{"compound": "PuS", "space_group": "P6₃/mmc", "system": "wurtzite-type initial configuration", "method": "PBEsol", "density [g/cc]": 8.912, "avg. NN distance rNN [angstrom]": 2.691, "unit-cell edge length a [angstrom]": 4.660, "lattice constant c [angstrom]": 5.471, "shortest interatomic distance involving Pu [angstrom]": 2.691, "measured": "PuS (face-centered cubic, Fm-3m): density = 10.6 g/cm³"}
{"compound": "SmCoGa", "space_group": "P4/nmm", "method": "PBEsol", "density [g/cc]": 8.099, "avg. NN distance rNN [angstrom]": 2.582, "unit-cell edge length a [angstrom]": 4.128, "lattice constant c [angstrom]": 6.716, "average Ga-site bond length (4 nearest neighbors) [angstrom]": 2.390}
{"compound": "Pb₃HgTe₄", "space_group": "C2/c", "system": "P1 site ordering, fraction of unlike pairs = 42%", "method": "PBEsol", "density [g/cc]": 8.560, "avg. NN distance rNN [angstrom]": 3.010, "unit-cell edge length a [angstrom]": 15.24, "lattice parameter b [angstrom]": 9.188, "lattice constant c [angstrom]": 7.732, "angle between the a and c axes of the conventional cell [°]": 107.3}
{"compound": "Nb₂MoReTe₈", "space_group": "P3m1", "method": "r2SCAN+rVV10", "density [g/cc]": 7.712, "avg. NN distance rNN [angstrom]": 2.755, "unit-cell edge length a [angstrom]": 3.646, "lattice constant c [angstrom]": 27.84, "average Te-site bond length (3 nearest neighbors) [angstrom]": 2.756}
{"compound": "Y3Rh2Au", "space_group": "P4/mmm", "method": "PBEsol", "density [g/cc]": 9.087, "avg. NN distance rNN [angstrom]": 2.955, "unit-cell edge length a [angstrom]": 3.411, "lattice constant c [angstrom]": 10.52, "average Rh-site bond length (8 nearest neighbors) [angstrom]": 2.940}
{"compound": "MgSnAs₂", "space_group": "Cm", "method": "r2SCAN", "density [g/cc]": 4.389, "avg. NN distance rNN [angstrom]": 2.582, "unit-cell edge length a [angstrom]": 7.422, "lattice parameter b [angstrom]": 4.286, "lattice constant c [angstrom]": 7.393, "angle between the a and c axes of the conventional cell [°]": 109.6}
{"compound": "C₅H₅NTe₃", "space_group": "P-1", "method": "r2SCAN+D3(BJ)", "density [g/cc]": 3.691, "avg. NN distance rNN [angstrom]": 1.398, "unit-cell edge length a [angstrom]": 4.431, "lattice parameter b [angstrom]": 7.211, "lattice constant c [angstrom]": 13.60, "average distance from the Te site to the atoms in its nearest-neighbour shell [angstrom]": 1.971}
{"compound": "AlPt2Cu5", "space_group": "C2/m", "method": "PBEsol", "density [g/cc]": 12.05, "avg. NN distance rNN [angstrom]": 2.560, "unit-cell edge length a [angstrom]": 8.441, "lattice parameter b [angstrom]": 3.651, "lattice constant c [angstrom]": 7.296, "angle between the a and c axes of the conventional cell [°]": 115.8}
{"compound": "YTiF₆", "space_group": "Fm-3m", "system": "+1% (110) biaxial strain", "method": "r2SCAN", "density [g/cc]": 2.907}
{"compound": "fcc Rh", "system": "+2% (110) biaxial strain", "method": "r2SCAN", "density [g/cc]": 12.11, "avg. NN distance rNN [angstrom]": 2.658, "d_min(Rh–first shell) [angstrom]": 2.658, "longest center-to-vertex distance in the Rh coordination polyhedron [angstrom]": 2.740, "lattice strain perpendicular to the (110) planes [%]": -1.068, "measured": "unstrained Rh (Fm-3m): density = 12.44 g/cm³ (at STP)"}
{"compound": "TlOBr", "space_group": "Pmmn", "method": "r2SCAN+D3(BJ)", "density [g/cc]": 7.207, "avg. NN distance rNN [angstrom]": 2.393, "unit-cell edge length a [angstrom]": 3.787, "lattice parameter b [angstrom]": 4.179, "lattice constant c [angstrom]": 8.745, "average Br-site bond length (2 nearest neighbors) [angstrom]": 2.744}
{"compound": "Zr₄HfC₄", "space_group": "I4/m", "method": "r2SCAN", "density [g/cc]": 7.544, "avg. NN distance rNN [angstrom]": 2.245, "unit-cell edge length a [angstrom]": 7.447, "lattice constant c [angstrom]": 4.695, "average Hf-site bond length (4 nearest neighbors) [angstrom]": 2.311}
{"compound": "Sr₂AgGa", "space_group": "R3m", "method": "r2SCAN", "density [g/cc]": 4.047, "avg. NN distance rNN [angstrom]": 2.993, "unit-cell edge length a [angstrom]": 4.607, "lattice constant c [angstrom]": 23.63, "average Ag-site bond length (3 nearest neighbors) [angstrom]": 2.660}
{"compound": "Co3Ga", "space_group": "Pm-3m", "system": "-1% biaxial strain in the (001) plane", "method": "PBEsol", "density [g/cc]": 9.307, "avg. NN distance rNN [angstrom]": 2.474, "d_min(Ga–first shell) [angstrom]": 2.474, "longest center-to-vertex distance in the Ga coordination polyhedron [angstrom]": 2.508, "lattice strain perpendicular to the (001) planes [%]": 1.672}
{"compound": "SiGeO₄", "space_group": "P-3m1", "method": "rVV10", "density [g/cc]": 4.337, "avg. NN distance rNN [angstrom]": 1.886, "unit-cell edge length a [angstrom]": 2.821, "lattice constant c [angstrom]": 18.30, "average O-site bond length (3 nearest neighbors) [angstrom]": 1.886}
{"compound": "MoPtSe₂Te₂", "space_group": "Cm", "method": "r2SCAN+rVV10", "density [g/cc]": 8.245, "avg. NN distance rNN [angstrom]": 2.552, "unit-cell edge length a [angstrom]": 13.93, "lattice parameter b [angstrom]": 3.619, "lattice constant c [angstrom]": 6.300, "angle between the a and c axes of the conventional cell [°]": 116.7}
{"compound": "Mg₂MnN₃", "space_group": "P-1", "method": "PBEsol", "density [g/cc]": 3.482, "avg. NN distance rNN [angstrom]": 1.845, "unit-cell edge length a [angstrom]": 5.064, "lattice parameter b [angstrom]": 5.311, "lattice constant c [angstrom]": 5.903, "average Mg-site bond length (7 nearest neighbors) [angstrom]": 2.404}
{"compound": "Sc₃IrRhPb", "space_group": "P4mm", "method": "r2SCAN", "density [g/cc]": 9.092, "avg. NN distance rNN [angstrom]": 2.841}
{"compound": "MnIrCoPb", "space_group": "F-43m", "method": "r2SCAN", "density [g/cc]": 13.75, "avg. NN distance rNN [angstrom]": 2.720, "unit-cell edge length a [angstrom]": 6.283, "average Pb-site bond length (8 nearest neighbors) [angstrom]": 2.720}
{"compound": "Sb₇GaP₂As₆", "space_group": "Pmm2", "method": "r2SCAN", "density [g/cc]": 5.161, "avg. NN distance rNN [angstrom]": 2.574, "unit-cell edge length a [angstrom]": 3.895, "lattice parameter b [angstrom]": 7.898, "lattice constant c [angstrom]": 14.99, "average Sb-site bond length (4 nearest neighbors) [angstrom]": 2.829}
{"compound": "As2InSe4Cl", "space_group": "C2/m", "method": "PBEsol", "density [g/cc]": 5.304, "avg. NN distance rNN [angstrom]": 2.623, "unit-cell edge length a [angstrom]": 13.01, "lattice parameter b [angstrom]": 3.805, "lattice constant c [angstrom]": 9.229, "angle between the a and c axes of the conventional cell [°]": 122.4}
{"compound": "RhFe₃", "space_group": "Pmmn", "method": "PBEsol", "remark": "doubtful", "density [g/cc]": 10.11, "avg. NN distance rNN [angstrom]": 2.454, "unit-cell edge length a [angstrom]": 4.006, "lattice parameter b [angstrom]": 4.996, "lattice constant c [angstrom]": 4.437, "average Fe-site bond length (12 nearest neighbors) [angstrom]": 2.502}
{"compound": "RuCoNiAl₃", "space_group": "P-3m1", "system": "P-3m1 site ordering, fraction of unlike pairs = 100%", "method": "r2SCAN", "density [g/cc]": 6.855, "avg. NN distance rNN [angstrom]": 2.471, "unit-cell edge length a [angstrom]": 4.092, "lattice constant c [angstrom]": 10.01}
{"compound": "D022-TiNi₃", "method": "r2SCAN", "density [g/cc]": 8.102, "avg. NN distance rNN [angstrom]": 2.518, "unit-cell edge length a [angstrom]": 3.561, "lattice constant c [angstrom]": 7.242, "shortest interatomic distance involving Ni [angstrom]": 2.518}
{"compound": "Ni₂Pd₈Ga", "space_group": "C2/m", "system": "collinear AFM, moments changing sign from one (110) plane to the next", "method": "PBEsol", "density [g/cc]": 11.38, "avg. NN distance rNN [angstrom]": 2.609}
{"compound": "Cd₅SSeTe₃", "space_group": "R3m", "method": "r2SCAN", "density [g/cc]": 5.500, "avg. NN distance rNN [angstrom]": 2.697, "unit-cell edge length a [angstrom]": 4.483, "lattice constant c [angstrom]": 54.96, "average Cd-site bond length (4 nearest neighbors) [angstrom]": 2.750}
{"compound": "CaCuO₂", "space_group": "Pmmn", "method": "HSE06", "density [g/cc]": 4.823, "avg. NN distance rNN [angstrom]": 2.081, "unit-cell edge length a [angstrom]": 3.055, "lattice parameter b [angstrom]": 4.992, "lattice constant c [angstrom]": 6.124, "average Cu-site bond length (6 nearest neighbors) [angstrom]": 2.197}
{"compound": "MnCo₂Pt₅Ni₂", "space_group": "P2/m", "method": "PBEsol", "density [g/cc]": 16.00, "avg. NN distance rNN [angstrom]": 2.595, "unit-cell edge length a [angstrom]": 4.517, "lattice parameter b [angstrom]": 2.693, "lattice constant c [angstrom]": 10.85, "angle between the a and c axes of the conventional cell [°]": 95.69}
{"compound": "V₂Sn₃Te₁₀", "space_group": "C2/m", "method": "r2SCAN+D3(BJ)", "density [g/cc]": 6.519, "avg. NN distance rNN [angstrom]": 2.804, "unit-cell edge length a [angstrom]": 14.84, "lattice parameter b [angstrom]": 3.889, "lattice constant c [angstrom]": 15.52, "angle between the a and c axes of the conventional cell [°]": 99.60}
{"compound": "InSe", "space_group": "P4₁2₁2", "method": "HSE06", "density [g/cc]": 4.321, "avg. NN distance rNN [angstrom]": 2.615, "unit-cell edge length a [angstrom]": 7.116, "lattice constant c [angstrom]": 11.77, "average Se-site bond length (3 nearest neighbors) [angstrom]": 2.649, "measured": "InSe (phase not stated): density = 5.55 g/cm³"}
{"compound": "Nb2Ag", "space_group": "I4/mmm", "method": "r2SCAN", "density [g/cc]": 9.198, "avg. NN distance rNN [angstrom]": 2.772, "unit-cell edge length a [angstrom]": 2.772, "lattice constant c [angstrom]": 13.80, "average Nb-site bond length (12 nearest neighbors) [angstrom]": 2.940}
{"compound": "InB₃N₂P₂", "space_group": "Pmm2", "method": "r2SCAN+rVV10", "density [g/cc]": 3.487, "avg. NN distance rNN [angstrom]": 1.713, "unit-cell edge length a [angstrom]": 3.065, "lattice parameter b [angstrom]": 6.692, "lattice constant c [angstrom]": 5.508, "average P-site bond length (3 nearest neighbors) [angstrom]": 1.803}